monoclinic GeSi2 in C2/m, no. 12, neutral vacancy on the germanium sublattice, 36-atom simulation cell, Si-rich chemical potentials by DFT-PBEsol (remark: doubtful) -> defect formation enthalpy ΔH_f 3.33 eV
trigonal zirconium ditelluride (ZrTe2) in P-3m1, no. 164, neutral vacancy on the tellurium sublattice, 27-atom simulation cell, Zr-rich chemical potentials by DFT-PBEsol (remark: doubtful: it includes the strain energy of another functional's geometry) -> defect formation enthalpy ΔH_f 1.46 eV
orthorhombic Al4Ti in Immm, no. 71, neutral interstitial hydrogen atom, 35-atom simulation cell, Al-rich chemical potentials by DFT-PBE -> defect formation enthalpy ΔH_f 0.02 eV
monoclinic ordered Ge0.5Si0.5O2 in P2_1, no. 4, neutral vacancy on the silicon sublattice, 24-atom supercell, referenced to the pure elements by SevenNet-l3i5 (machine-learned potential) -> defect formation enthalpy ΔH_f 15.25 eV
trigonal ordered Sn0.5Si0.5C in P3m1, no. 156, neutral vacancy on the carbon sublattice (site 1 of 6), 36-atom supercell, referenced to the pure elements by DFT-PBE (remark: doubtful: it includes the strain energy of another functional's geometry) -> defect formation enthalpy ΔH_f 2.86 eV
trigonal Au3RbO2 in P-3m1, no. 164, neutral vacancy on the gold sublattice, 36-atom supercell, referenced to the pure elements by PET-OMAD-S (machine-learned potential) -> defect formation enthalpy ΔH_f -0.43 eV
orthorhombic Rb2Cs2Cl3Br in Pmm2, no. 25, neutral interstitial lithium atom, biaxially strained by +0.8% in the (100) plane (tetragonal {110}), cell of 32 atoms, relative to the elemental phases by DFT (LDA) (remark: doubtful: it includes the strain energy of another functional's geometry) -> defect formation enthalpy ΔH_f 1.26 eV
trigonal ordered PbBr0.5I1.5 in P3m1, no. 156, neutral vacancy on the bromine sublattice, 24-atom supercell, referenced to the pure elements by vdW-DF-cx (remark: doubtful: it includes the strain energy of another functional's geometry) -> defect formation enthalpy ΔH_f 3.00 eV
rhombohedral AlGa3P3As in R3m, no. 160, neutral vacancy on the phosphorus sublattice (site 3 of 3), 32-atom supercell, referenced to the pure elements by DFT-PBEsol -> defect formation enthalpy ΔH_f 3.22 eV
tetragonal ordered Hf0.875Zr0.125C in P4/mmm, no. 123, neutral vacancy on the carbon sublattice (site 3 of 4), 32-atom supercell, referenced to the pure elements by DFT-PBE -> defect formation enthalpy ΔH_f 1.45 eV
trigonal Pt3S2Se4 in P3m1, no. 156, neutral vacancy on the platinum sublattice (site 2 of 3), 36-atom supercell, referenced to the pure elements by optB88-vdW (remark: doubtful: it includes the strain energy of another functional's geometry) -> defect formation enthalpy ΔH_f 2.32 eV
rhombohedral ordered Zr0.2Ti0.8N in R-3m, no. 166, neutral vacancy on the zirconium sublattice, 40-atom supercell, referenced to the pure elements by WC (remark: doubtful: it includes the strain energy of another functional's geometry) -> defect formation enthalpy ΔH_f 2.86 eV
cubic silicon (Si) in Ia-3, no. 206, neutral interstitial hydrogen atom, 32-atom supercell, referenced to the pure elements by PET-MAD-S 1.6 (machine-learned potential) -> defect formation enthalpy ΔH_f 0.70 eV
orthorhombic ordered In0.5Ga0.5As in Amm2, no. 38, neutral vacancy on the gallium sublattice (site 2 of 2), 32-atom supercell, referenced to the pure elements by PET-MAD-S 1.6 (machine-learned potential) -> defect formation enthalpy ΔH_f 3.63 eV
triclinic Ga4PAsSb2 in P1, no. 1, neutral vacancy on the antimony sublattice (site 2 of 2), 32-atom supercell, referenced to the pure elements by DFT-PBEsol -> defect formation enthalpy ΔH_f 1.95 eV
InGa4AlAs6 in P3m1, neutral As interstitial, 36-atom cell, from the pure elements by PET-OMat-S (machine-learned potential) -> defect formation enthalpy ΔH_f 2.44 eV
chalcopyrite ZGP in I-42d, no. 122, neutral antisite germanium on the zinc sublattice, 32-atom supercell, referenced to the pure elements by BLYP (remark: doubtful: it includes the strain energy of another functional's geometry) -> defect formation enthalpy ΔH_f 2.66 eV
BiSbSeTe2, neutral vacancy on the tellurium sublattice (next to 2 Bi and 1 Sb) in a sheet, 20-atom supercell, referenced to the pure elements by DFT-PBE -> defect formation enthalpy ΔH_f 1.37 eV
FeB-type zirconium monosilicide, neutral vacancy on the zirconium sublattice, 32-atom simulation cell, Zr-rich chemical potentials by DFT (LDA) (remark: doubtful: it includes the strain energy of another functional's geometry) -> defect formation enthalpy ΔH_f 4.37 eV
rhombohedral Ni2ScLuSb2 in R3m, no. 160, neutral antisite scandium on the lutetium sublattice, 24-atom supercell, referenced to the pure elements by MACE-MPA-0 (machine-learned potential) -> defect formation enthalpy ΔH_f -0.01 eV
hexagonal ordered Mo0.5W0.5S2 in P-6m2, no. 187, neutral vacancy on the molybdenum sublattice, 24-atom supercell, referenced to the pure elements by PET-OMat-S+D3(BJ) (machine-learned potential) -> defect formation enthalpy ΔH_f 6.64 eV
orthorhombic W3NbSe8 in Pmm2, no. 25, neutral antisite niobium on the selenium sublattice (site 2 of 4), 24-atom supercell, referenced to the pure elements by PET-MAD-S 1.6 (machine-learned potential) (remark: doubtful: it includes the strain energy of another functional's geometry) -> defect formation enthalpy ΔH_f 2.99 eV
rhombohedral NaH6Al3Se2O14 in R-3m, no. 166, neutral vacancy on the oxygen sublattice (2-fold site), 26-atom supercell, referenced to the pure elements by SevenNet-0 (machine-learned potential) -> defect formation enthalpy ΔH_f 0.98 eV
orthorhombic Mo2TiWTe8 in Pmm2, no. 25, neutral vacancy on the tellurium sublattice (next to 1 Mo and 2 Ti), 24-atom supercell, referenced to the pure elements by rev-vdW-DF2 -> defect formation enthalpy ΔH_f 1.72 eV